{"formula": "BeZnTe2", "sg": "Pmc21", "xc": "r²SCAN", "heat of formation [eV per atom]": -0.50}
{"formula": "YAg2Al", "sg": "Fm-3m", "xc": "GGA-PBEsol", "e-ph coupling constant": 0.604, "electron mean free path at 300 K [nm]": 5.817}
{"formula": "ZnY3N", "sg": "Pm-3m", "xc": "HSEsol", "calculated energy gap [eV]": 0.00}
{"formula": "HfSSe", "sg": "P3m1", "case": "(0001) plane strained biaxially by -1%", "xc": "HSE06+D3(BJ)", "calculated E_g (direct) [eV]": 1.712, "strain energy E_s [meV/atom]": 2.406, "mean in-plane stress σ_∥ (positive = tensile) [GPa]": -1.738}
{"formula": "Au3Zn", "sg": "P6_3/mmc", "xc": "r²SCAN", "crystal density [g cm⁻³]": 16.39, "average nearest-neighbor distance ⟨d_NN⟩ [Å]": 2.822, "a [Å]": 5.711, "unit-cell parameter c [Å]": 4.708, "average of the 12 shortest interatomic distances from the Zn site [Å]": 2.858}
{"formula": "Ba3Mg3Sb2AsH3", "sg": "R3", "xc": "MACE-MPA-0 (machine-learned potential)", "remark": "without LO-TO splitting", "maximum zone-center phonon frequency (no LO-TO splitting) [cm^-1]": 921}
{"formula": "Zn3CdO2S2", "sg": "C2", "case": "(001) plane strained biaxially by +3%", "xc": "GW (G₀W₀@HSE06)", "calculated energy gap [eV]": 2.43}
{"formula": "Sn2GeSi2", "sg": "R-3m", "xc": "LDA", "lowest zone-center optical phonon frequency (negative if imaginary) [cm^-1]": 34.52}
{"formula": "SrAgSi3", "sg": "I4mm", "case": "(110) plane strained biaxially by +2.4%", "xc": "PET-MAD-S 1.6 (machine-learned potential)", "mean atomic volume [Å^3/atom]": 20.2}
{"formula": "Hf4N", "sg": "Pm-3m", "case": "uniaxial [001] strain of -2.25%", "xc": "PET-OMat-S (machine-learned potential)", "mean atomic volume [Å^3/atom]": 18.1}
{"formula": "Na2CaSnSTe3", "sg": "Cm", "case": "(100) plane strained biaxially by +3%", "xc": "r²SCAN", "static dielectric constant ε_0": 7.0}
{"formula": "SnSi7", "sg": "R3m", "case": "(0001) plane strained biaxially by -2%", "xc": "r²SCAN", "strain energy E_s [meV/atom]": 10.86, "mean in-plane stress σ_∥ (positive = tensile) [GPa]": -3.917}
{"formula": "Li2CsI3", "sg": "P-4m2", "case": "at 4 GPa", "xc": "r²SCAN", "calculated E_g (direct) [eV]": 4.517}
{"formula": "MgZnS2", "sg": "Pna2_1", "case": "(001) plane strained biaxially by +0.5%", "xc": "PET-OMat-S (machine-learned potential)", "mean atomic volume [Å^3/atom]": 21.8}
{"formula": "TiP4", "sg": "C2/m", "xc": "PET-OMat-S (machine-learned potential)", "arithmetic mean of the Voigt and Reuss shear moduli [GPa]": 50.61, "Young's modulus (Voigt–Reuss–Hill average) [GPa]": 127.8, "VRH Poisson's ratio": 0.263, "polycrystalline longitudinal sound velocity [km s⁻¹]": 6.896, "speed of sound (shear waves, polycrystal) [km s⁻¹]": 3.912, "Debye temperature from elastic constants [K]": 501.2}
{"formula": "Sr4O2IBr3", "sg": "Cm", "xc": "r²SCAN", "average distance d_avg from I to the 10 nearest atoms [Å]": 3.596, "average distance d_avg from Br to the 10 nearest atoms [Å]": 3.553}
{"formula": "Cu2PtNiAl2", "sg": "P4mm", "xc": "HSE", "mean atomic volume [Å^3/atom]": 12.9}
{"formula": "Li3TaS3Te", "sg": "R3m", "xc": "SevenNet-0 (machine-learned potential)", "arithmetic mean of the Voigt and Reuss shear moduli [GPa]": 8.14, "Young's modulus (Voigt–Reuss–Hill average) [GPa]": 20.06, "C11 [GPa]": 21.77, "C12 [GPa]": 5.73, "C13 [GPa]": 9.04, "C33 [GPa]": 21.66}
{"formula": "Ba3CaS4", "sg": "P4/mmm", "case": "on the lattice of Ba3CaSe4", "xc": "r²SCAN+D3(BJ)", "one-third of the trace of the high-frequency dielectric tensor": 4.252, "orientationally averaged refractive index in the long-wavelength limit": 2.062, "n_e − n_o": 0.001}
{"formula": "Ba3Sr4O7", "sg": "Immm", "case": "uniaxial [001] strain of -3.6%", "xc": "GGA-PBEsol", "calculated energy gap [eV]": 2.27}
{"formula": "CsHO", "sg": "Cmc2_1", "xc": "r²SCAN", "lowest zone-center optical phonon frequency (negative if imaginary) [cm^-1]": 53.72, "one-third of the trace of the high-frequency dielectric tensor": 2.770, "orientationally averaged refractive index in the long-wavelength limit": 1.664}
{"formula": "In3Ga2B2P7", "sg": "R3m", "xc": "PET-OMAD-S (machine-learned potential)", "remark": "without LO-TO splitting", "maximum zone-center phonon frequency (no LO-TO splitting) [cm^-1]": 706}
{"formula": "TlHfS2Cl", "sg": "P21/m", "case": "-3% uniaxial strain along [010]", "xc": "GGA-PBEsol", "remark": "without LO-TO splitting", "maximum zone-center phonon frequency (no LO-TO splitting) [cm^-1]": 334}
{"formula": "ZnHfN2", "sg": "R-3m", "xc": "r²SCANh", "mean atomic volume [Å^3/atom]": 11.0}